Hf2TiTe3H6 (Cm) by MS-PBEl => energy of mixing from HfTeH2 and TiTeH2 in the R3m structure 6.554 meV/atom
ordered SrGe0.5Si0.5N2 (I-4, tetragonal), at the lattice parameters of Ca2GeSiN4 by r2SCAN => static permittivity 11.6
CuIrSc2 (Fm-3m, cubic), (110) biaxial strain, ε = +1.6% by MGGAC => density of states within about 0.2 eV of the Fermi level 0.536 states/eV per atom, mean Fermi velocity 4.940 10⁵ m/s
ZrScV10 (C2/m) by r²SCAN+SOC => volume 14.8 Å³ per atom
GaAuSe2 (I-42d, tetragonal) by r2SCAN => highest zone-centre vibration of the computed cell 236.2 cm⁻¹
Sb2S3 (P21/m) by HISS => calculated smallest direct gap 1.696 eV [expt.: Sb2S3 (Pnma): smallest direct gap = 1.72 eV (single crystal, optical absorption)]
GaZr5 (P4/mmm, tetragonal) by HISS => volume 22.2 Å³ per atom
Ti10PbSi (C2/m) by r2SCAN => lowest optical phonon at the zone centre (negative if imaginary) 78.57 cm⁻¹